DFT results

formula & space group & theory & second-order elastic constant C$_{13}$ [GPa] & second-order elastic constant C$_{33}$ [GPa] & second-order elastic constant C$_{44}$ [GPa] & Poisson's ratio (Hill) & aggregate compressional wave velocity V$_{P}$ [km s⁻¹] & polycrystalline shear wave velocity [km s⁻¹] \\
\hline
Sc$_{2}$InAl$_{2}$N$_{5}$ & R-3m & PBEsol & 95.24 & 479.9 & 137.0 & 0.225 & 8.886 & 5.295 \\